DFT results

Task: estimate the HSE06 result for substitutional W in diamond cubic silicon (#227) (charge -1, spin 1/2, about D2d symmetry, nucleus: Si with 4 Si at 2.35 to 2.36 Å, 3.87 Å from the atom with the most spin, mean of 4 alike) (remark: the isotropic part lacks core polarization).
Answer: principal ²⁹Si hyperfine value (smallest in size) -39.1 MHz, principal ²⁹Si hyperfine value (middle in size) -39.2 MHz and principal ²⁹Si hyperfine value (largest in size) -45.6 MHz

Q: What does HSE06 give for an Ag dopant on a Si site in zincblende silicon carbide (3C polytype, charge -2, spin 1/2, about C3v symmetry, nucleus: Si with 4 C at 1.87 to 1.89 Å, 4.6 Å from the atom with the most spin, mean of 3 alike) (remark: the isotropic part lacks core polarization)?
A: The principal ²⁹Si hyperfine value (smallest in size) is -1.92 MHz, the principal ²⁹Si hyperfine value (middle in size) is -2.02 MHz and the principal ²⁹Si hyperfine value (largest in size) is -4.38 MHz.